Computed values

r2SCAN+U predicts that Co1 Mg19 O20 (P4/mmm) has a calculated band gap Eg of 3.24 eV.